compound & space group & case & theory & remark & result \\
\hline
Hf-Zr-Ag compound HfZrAg & I4mm, No. 107 & (110) surface plane, 9.0 Å thick & DFT-HSE06 & doubtful: it includes the strain energy of another functional's geometry & surface energy 2.0 J/m2 \\
ordered Cd$_{0.4}$Hg$_{0.6}$S$_{0.2}$Te$_{0.8}$ & Cm, No. 8 & (010) surface plane, 4.5 Å thick & DFT-HSE06 & - & electron affinity 3.5 eV \\
NaAg2Cl3 & I4/mmm & (110) surface, 11.0 Å film & DFT-PBEsol & - & surface energy 0.2 J/m2 \\
LiC$_{2}$HO$_{2}$ & P$\bar{1}$, No. 2 & (110) surface plane, 8.9 Å thick & vdW-DF-C09 & - & ionization energy 6.6 eV \\
In$_{2}$Ga$_{2}$BAs$_{5}$ & R3m, No. 160 & (11$\bar{2}$0) surface plane, 4.0 Å thick & DFT-PBEsol & - & ionization energy 5.3 eV \\
Ca-Pt-Ag compound Ca$_{4}$Pt$_{3}$Ag & R$\bar{3}$m, No. 166 & neutral calcium-on-silver antisite defect (CaAg), 32-atom simulation cell, with respect to the elemental phases & PET-MAD-S 1.6 (machine-learned potential) & - & defect formation energy 0.7 eV \\
Mo-Pt-Cu compound MoPt$_{5}$Cu$_{4}$ & P4/mmm, No. 123 & palladium substitutional on platinum (PdPt) (site 2 of 3), x_Pd = 20% & v2-sregTM & - & density of states within about 0.4 eV of the Fermi level 0.855 states/eV per atom \\
PdCuBr6 & C2/m & - & DFT (LDA) & - & density of states within about 0.2 eV of the Fermi level 0.568 states/eV per atom; largest spin moment on one atom 0.000 μB \\
In$_{2}$AlP$_{3}$ (indium aluminum phosphide) & Pm, No. 6 & zinc substitutional on aluminum (ZnAl) (site 2 of 2), 1/4 substitution & DFT-r2SCAN & - & lattice constant a 7.029 Å; lattice constant b 4.059 Å; lattice constant c 10.01 Å; mean distance from the doped site to its 4 nearest neighbours 2.397 Å; change in volume per atom -0.259 % \\
MgZnO2 & Pmma & (100) surface, 14.8 Å film & DFT-r2SCAN & - & surface energy 1.0 J/m2 \\
Hf$_{3}$Sn$_{2}$S$_{3}$Se$_{7}$ & P3m1, No. 156 & arsenic substitutional on sulfur (AsS) (site 2 of 3), 1/9 substitution & BEEF-vdW & doubtful: it includes the strain energy of another functional's geometry & substitution energy 2.7 eV \\
In$_{6}$NP$_{3}$As$_{2}$ & Cm, No. 8 & neutral nitrogen-on-phosphorus antisite defect (NP) (site 2 of 3), calculated in a cell of 36 atoms & PBEsol0+SOC & - & calculated widest gap near the Fermi level 1.037 eV; calculated gap between filled and empty levels 1.037 eV \\
La-Y-Ag-Zn compound LaYAgZn & F$\bar{4}$3m, No. 216 & (110) surface plane, 10.3 Å thick & DFT-PBEsol & - & work function 3.1 eV \\
BaAg$_{2}$GaGe (barium silver gallium germanide) & P4/nmm, No. 129 & (100) surface plane, 9.1 Å thick & DFT (LDA) & - & surface energy 1.1 J/m2 \\
WSTe & - & molybdenum substitutional on tungsten (MoW) (6-fold site) in a sheet, 1/12 substitution & DFT-PBEsol & - & electron affinity 3.7 eV \\
ordered GeS$_{0.2}$Se$_{0.6}$Te$_{0.2}$ & R3m, No. 160 & (11$\bar{2}$0) surface plane, 7.9 Å thick & DFT-PBEsol & - & ionization energy 4.8 eV \\
CdSbAsO5 & P-1 & - & LAK & doubtful: it includes the strain energy of another functional's geometry & energy of formation -1.6 eV/atom \\
GeO & Imm2 & sheet, 1 layer & rVV10 & doubtful & hole mass (harmonic mean over directions) 2.695 m_e \\
Hf$_{2}$VSe$_{3}$Te$_{3}$ & Cm, No. 8 & - & rVV10 & - & density of states within about 0.2 eV of the Fermi level 0.477 states/eV per atom; spin polarisation near the Fermi level 63.89 %; largest spin moment on one atom 1.518 μB \\
RuPt & P4/nmm & - & BEEF-vdW & - & density of states within about 0.2 eV of the Fermi level 0.902 states/eV per atom; mean Fermi velocity 5.123 10⁵ m/s \\
Sc-Fe-Co compound Sc$_{4}$FeCo$_{3}$ & I4/mmm, No. 139 & - & DFT-r2SCAN & - & density of states within about 0.4 eV of the Fermi level 0.532 states/eV per atom \\
Gd$_{3}$InO$_{6}$ (gadolinium indium oxide) & Cmc2$_{1}$, No. 36 & tin substitutional on indium (SnIn), 1/4 substitution & HISS & doubtful & net spin moment of the cell 85 μB \\
calcium titanate-type MgAl$_{2}$O$_{4}$ & - & phosphorus substitutional on magnesium (PMg), x_P = 10% & r2SCAN-L & doubtful & calculated widest gap near the Fermi level 2.302 eV \\
BaCa4Zn & P4/mmm & neutral B interstitial, 24-atom cell, from the pure elements & PET-MAD-S 1.6 (machine-learned potential) & - & defect formation energy 0.9 eV \\
Fe-Al compound Fe$_{7}$Al$_{2}$ & P$\bar{3}$m1, No. 164 & neutral iron vacancy (VFe) (next to 8 Fe), calculated in a cell of 36 atoms & HISS & - & density of states within about 0.4 eV of the Fermi level 0.277 states/eV per atom; spin polarisation near the Fermi level -13.90 %; net spin moment of the cell 72.33 μB; largest spin moment on one atom 3.006 μB \\
TeBr$_{4}$ & C2/c, No. 15 & - & DD-r2SCANH & - & calculated widest gap near the Fermi level 3.632 eV; calculated gap between filled and empty levels 3.632 eV \\
Hf$_{2}$IrSi$_{2}$ (hafnium iridium silicide) & - & (100)-oriented film, film thickness ~8 Å, plane indexed on the ordered lattice, Ru replacing the outermost Ir atoms & vdW-DF2 & - & density of states within about 0.2 eV of the Fermi level 0.627 states/eV per atom \\
Sc-Rh-Ga compound Sc$_{3}$RhGa$_{2}$ & P4/mmm, No. 123 & - & DFT-HSE06 & - & density of states within about 0.2 eV of the Fermi level 0.318 states/eV per atom \\
Au-Ag-In-Sn compound Au$_{2}$Ag$_{4}$In$_{3}$Sn & Amm2, No. 38 & - & DFT-HSE06 & doubtful: it includes the strain energy of another functional's geometry & energy of mixing from AuAg2In2 and AuAg2Sn2 in the I4mm structure 3.802 meV/atom \\
Au-In compound Au$_{8}$In & C2/m, No. 12 & neutral gold vacancy (VAu) (site 2 of 3), 27-site supercell, μ_In at the In-rich limit & DFT-PBEsol & - & defect formation energy 0.4 eV \\
Ti$_{6}$In$_{2}$N (titanium indium nitride) & Fm$\bar{3}$m, No. 225 & (111) surface plane, 14.3 Å thick & DFT-r2SCAN & - & work function 4.5 eV \\
ordered RbAuSe$_{0.5}$Te$_{0.5}$ & Amm2, No. 38 & (010) surface plane, 14.0 Å thick & DFT-PBEsol & doubtful: the cells may differ in a second way, such as a distortion that only some of them made, so their differences needn't come from the stated change & ionization energy 4.5 eV \\